{"compound": "gaseous GeMe3(OCH2CF3)⁻", "system": "doublet, anion of: trimethyl(2,2,2-trifluoroethoxy)germane", "method": "ωB97X-D3(BJ)", "remark": "the ion is at best metastable", "largest ∠C–Ge–O [deg]": 163}
{"compound": "gaseous GeMe3(OMe)", "system": "name: methoxytrimethylgermane", "method": "ωB97X-D3(BJ)", "largest ∠C–Ge–O [deg]": 109}